Simulation summary

DD-RSH-CAM run on zinc-blende CdS (F-43m), Se on S's site finished: distance between Se and its nearest neighbor S in the +2 charge state = 2.25 Å, displacement of Se from the lattice site in charge state +2 = 0.93 Å